Simulation summary

formula; space group; case; functional; remark; result
ZnTiF₆(112̄0) slab; R3̄, rhombohedral; 13.3 Å film; r²SCAN; -; EA 6.56 eV
Ti₂RhN(112̄0) slab; R3̄m, rhombohedral; 4.4 Å film; r²SCAN; -; "average distance from each atom to its closest neighbor 2.144 Å; vertical distance between the film's topmost and bottommost nuclei 2.898 Å; closest atom–atom distance 1.958 Å"
CrPt₂Pd; P4/mmm, tetragonal; -; r²SCAN; -; "density of states N(E) averaged over approximately E_F ± 0.4 eV 1.150 states/eV per atom; spin polarisation in the vicinity of the Fermi level 44.62 %; largest on-site spin moment 3.241 μ_B"
BeCu₂I₄(101) slab; I4̄2m, tetragonal; 21.0 Å film; r²SCAN; -; EA 2.49 eV
Ga₃AlAs₄; P3m1, trigonal; carbon substituting for arsenic (site 1 of 4), 1 in 16; GGA-PBEsol; -; substitution energy 2.75 eV
AgInSn2; P4/mmm; (110) surface, 7.0 Å film; r²SCAN+SOC; -; density of states N(E) averaged over approximately E_F ± 0.2 eV 0.353 states/eV per atom
TiIr₂Cu; P4/mmm, tetragonal; neutral titanium vacancy defect, 32-atom cell, from the pure elements; HSE; doubtful: it includes the strain energy of another functional's geometry; energy of formation 5.30 eV
TaHf₂S₄TeSe; Cm, monoclinic; -; r²SCAN+rVV10; -; mean atomic volume 23.4 Å^3/atom
Pb₂TiNbO₆; P4/mmm, tetragonal; zirconium substituting for titanium, 1 in 4; r²SCAN; -; "unit-cell parameter a 4.029 Å; c lattice constant 8.052 Å; doped-site bond distance d_avg, averaged over the 6 nearest neighbours 2.076 Å; change in average atomic volume 2.063 %"
NbMo4SSe9; Cm; sheet, 1 layer; mTASK; doubtful; E_vac − E_F 5.39 eV
Sr₄Mg₃; Cmmm, orthorhombic; cadmium substituting for magnesium, 1 in 12; DFT-LDA; -; density of states N(E) averaged over approximately E_F ± 0.4 eV 1.083 states/eV per atom
Ti₂Pd₂Sn(0001) slab; R3̄m, rhombohedral; 9.5 Å film; PET-OMat-S (machine-learned potential); -; surface energy γ 1.65 J/m²
AgAuTe(001) slab; C2/m, monoclinic; 5.6 Å film; HSE; -; valence band maximum below the vacuum level 5.51 eV
Nb₂MoNi; P4/mmm, tetragonal; titanium substituting for niobium, 1 in 16; HSE12s; -; density of states N(E) averaged over approximately E_F ± 0.4 eV 0.610 states/eV per atom
Cu₂MoSe₄; I4̄2m, tetragonal; neutral molybdenum vacancy defect, 35-atom cell, from the pure elements; HSE; doubtful: it includes the strain energy of another functional's geometry; energy of formation 3.60 eV
MgIrZn; -; (110)-oriented film, about 9 Å thick, with Al for the outermost Mg; r²SCAN; -; density of states N(E) averaged over approximately E_F ± 0.2 eV 0.508 states/eV per atom